crystal	space group	case	expt.	functional	remark	ionization potential [eV]
WMo2S6	Cm	sheet, 2 layers	-	rev-vdW-DF2	doubtful	5.65
half-Heusler NaCdAs	-	(110) surface, 4.6 Å film	-	LDA	-	3.50
MgZn2SSe2	P3m1	(11-20) surface, 4.0 Å film	-	AM05	-	5.84
Rb4Au2O	C2/m	(010) surface, 6.5 Å film	-	r²SCAN+D3(BJ)	-	2.96
YSc2N3	Pmmn	(100) surface, 8.1 Å film	-	HISS	-	3.43
CsIBr2	R-3m	(10-10) surface, 7.4 Å film	-	r²SCAN	-	6.17
brookite TiO2	Pbca	(010) surface, 9.2 Å film	TiO2 (anatase, I41/amd): ionisation energy = 7.3 eV (valence band maximum relative to vacuum)	SCAN	-	8.26
M-GdTaO4	-	(010) surface, 11.0 Å film	-	HSE12	-	8.39
Na2AgPO4	I-42m	(100) surface, 7.2 Å film	-	PBEsol	-	3.87
Ca2Ni3O8	C2/m	(110) surface, 5.0 Å film	-	PBEsol	-	4.98
ScBi2S4Cl	C2/m	(010) surface, 7.8 Å film	-	PBEsol	-	6.25
MnTeMoO6	-	atomically thin sheet	-	HSE06	-	7.76
α-quartz GeO2	P3121	(10-11) surface, 3.4 Å film	-	EV93	-	6.12
MnCO3	P2/c	(010) surface, 14.3 Å film	-	r²SCAN	not the ground state	5.61
Tl2HgGeTe4	I-42m	(100) surface, 4.2 Å film	-	AM05	-	4.87
Rb2ZrCl4Br2	C2/m	(010) surface, 7.2 Å film	-	r²SCAN	-	7.32
Rb2CdZn2O4	C2/m	(110) surface, 13.1 Å film	-	GAM	-	3.89
KBa2BiO5	Immm	(010) surface, 12.9 Å film	-	HSE06	-	5.64
SrRhO6At	P312	(11-20) surface, 5.4 Å film	-	HSE03	-	6.24
Ba2AuN	R3m	(11-20) surface, 6.0 Å film	-	r²SCAN+D4	-	2.66
Rb2HgGeSe4	I-4	(100) surface, 7.7 Å film	-	PBEsol	-	5.25
InAl2NAs2	Cm	(010) surface, 5.6 Å film	-	r²SCAN	-	5.24
CdZn4S4Se	I-4m2	(100) surface, 3.9 Å film	-	HISS	-	6.88
Cu2HfS2Se	C2/m	(100) surface, 9.2 Å film	-	r²SCAN+SOC	-	4.91